Within DFT (LDA), perovskite SrHfO3 with 1 Mg for Sr in 8 formula units (stress-free, space group Pm, pseudocubic axes a ≤ b ≤ c) (remark: not checked against measurements; includes local shifts around the defects) is found to have a mean Hf polar displacement ⟨ua⟩ of 0.026 Å, a site-averaged Hf polar displacement δb of 0.000 Å, a mean polar displacement Δ_Hf along c of 0.053 Å and an ionic polarization calculated from formal charges of 14.3 μC/cm².
Ca-substituted SrHfO3 perovskite (1 Ca replacing Hf, 1 O vacancy, 8-f.u. cell) (minimum-energy configuration among those sampled, fully optimized, P1 symmetry, a ≤ b ≤ c in pseudocubic notation) was studied in DFT-PBEsol (remark: not checked against measurements; includes local shifts around the defects), where its mean Hf polar displacement ⟨ua⟩ equals 0.033 Å, its site-averaged Hf polar displacement δb equals 0.007 Å and its mean polar displacement Δ_Hf along c equals 0.007 Å.
Within DFT-PBEsol, perovskite SrHfO3 with 2 Y for Sr and 1 Sr vacancy in 8 formula units (lowest arrangement found, stress-free, space group Pm, pseudocubic axes a ≤ b ≤ c) (remark: not checked against measurements; includes local shifts around the defects) is found to have a mean Hf polar displacement ⟨ua⟩ of 0.034 Å, a site-averaged Hf polar displacement δb of 0.000 Å, a mean polar displacement Δ_Hf along c of 0.036 Å and an ionic polarization calculated from formal charges of 12.4 μC/cm².
perovskite SrHfO3 with 1 Hf for Sr and 1 Sr vacancy in 8 formula units (lowest arrangement found, stress-free, space group Pmm2, pseudocubic axes a ≤ b ≤ c) was studied in DFT-PBEsol (remark: not checked against measurements; includes local shifts around the defects), where its mean Hf polar displacement ⟨ua⟩ equals 0.000 Å, its site-averaged Hf polar displacement δb equals 0.000 Å, its mean polar displacement Δ_Hf along c equals 0.096 Å and its ionic polarization calculated from formal charges equals 11.6 μC/cm².
Within DFT (LDA), perovskite SrHfO3 with 1 Al for Hf and 1 interstitial H in 8 formula units (lowest arrangement found, stress-free, space group P1, pseudocubic axes a ≤ b ≤ c) (remark: not checked against measurements; includes local shifts around the defects) is found to have a mean Hf polar displacement ⟨ua⟩ of 0.005 Å, a site-averaged Hf polar displacement δb of 0.002 Å and a mean polar displacement Δ_Hf along c of 0.005 Å.
SrHfO3 (perovskite, 8 f.u. cell, 1 Al in place of Hf, 1 F in place of O) (minimum-energy configuration among those sampled, fully optimized, P1 symmetry, a ≤ b ≤ c in pseudocubic notation) was studied in r2SCAN+rVV10 (remark: not checked against measurements; includes local shifts around the defects), where its mean Hf polar displacement ⟨ua⟩ equals 0.000 Å, its site-averaged Hf polar displacement δb equals 0.004 Å, its mean polar displacement Δ_Hf along c equals 0.027 Å and its ionic polarization calculated from formal charges equals 2.0 μC/cm².
Within r2SCAN+rVV10, SrHfO3 (perovskite, 8 f.u. cell, 1 La in place of Sr, 1 N in place of O) (lowest-energy configuration found, zero stress, space group Pm, pseudocubic axes with a ≤ b ≤ c) (remark: not checked against measurements; includes local shifts around the defects) is found to have a mean Hf polar displacement ⟨ua⟩ of 0.001 Å, a site-averaged Hf polar displacement δb of 0.002 Å, a mean polar displacement Δ_Hf along c of 0.000 Å and an ionic polarization calculated from formal charges of 1.5 μC/cm².
perovskite SrHfO3 with 1 Sc for Hf and 1 interstitial H in 8 formula units (lowest arrangement found, stress-free, space group P1, pseudocubic axes a ≤ b ≤ c) was studied in r2SCAN+rVV10 (remark: not checked against measurements; includes local shifts around the defects), where its mean Hf polar displacement ⟨ua⟩ equals 0.006 Å, its site-averaged Hf polar displacement δb equals 0.003 Å, its mean polar displacement Δ_Hf along c equals 0.017 Å and its ionic polarization calculated from formal charges equals 1.8 μC/cm².
Within r2SCAN+rVV10, Ruddlesden-Popper Ca3Hf2O7 ((001) film at +2% biaxial strain, space group Cmc21, the ideal Ruddlesden-Popper cell's axes a ≤ b) (remark: not checked against measurements) is found to have a mean Hf polar displacement ⟨ua⟩ of 0.043 Å, a site-averaged Hf polar displacement δb of 0.043 Å, a mean polar displacement Δ_Hf along c of 0.000 Å and an ionic polarization calculated from formal charges of 14.1 μC/cm².
Sc-substituted SrHfO3 perovskite (2 Sc replacing Hf, 1 O vacancy, 8-f.u. cell) (lowest-energy configuration found, zero stress, space group Pm, pseudocubic axes with a ≤ b ≤ c) was studied in DFT-PBEsol (remark: not checked against measurements; includes local shifts around the defects), where its mean Hf polar displacement ⟨ua⟩ equals 0.000 Å, its site-averaged Hf polar displacement δb equals 0.021 Å, its mean polar displacement Δ_Hf along c equals 0.017 Å and its ionic polarization calculated from formal charges equals 2.3 μC/cm².
Within DFT-PBEsol, N-substituted SrHfO3 perovskite (2 N replacing O, 1 O vacancy, 8-f.u. cell) (minimum-energy configuration among those sampled, fully optimized, P1 symmetry, a ≤ b ≤ c in pseudocubic notation) (remark: not checked against measurements; includes local shifts around the defects) is found to have a mean Hf polar displacement ⟨ua⟩ of 0.008 Å, a site-averaged Hf polar displacement δb of 0.004 Å, a mean polar displacement Δ_Hf along c of 0.014 Å and an ionic polarization calculated from formal charges of 3.7 μC/cm².